First-principles data

PET-OMat-S (machine-learned potential) gives ZrTaNi2Si4 [P4mm] a lowest zone-center optical phonon frequency (negative if imaginary) of 117.1 1/cm. PET-OMat-S (machine-learned potential) predicts that Cs2CdAsH [P2_1/m, no. 11] has a lowest zone-center optical phonon frequency (negative if imaginary) of 29.86 1/cm. SevenNet-l3i5 (machine-learned potential) gives Ca2Ir4InSi3 [P-4m2, no. 115] a lowest zone-center optical phonon frequency (negative if imaginary) of 39.93 1/cm. MACE-MPA-0 (machine-learned potential) predicts that Cu2HgGeSTe3 [Cm] has a lowest zone-center optical phonon frequency (negative if imaginary) of 30.35 1/cm.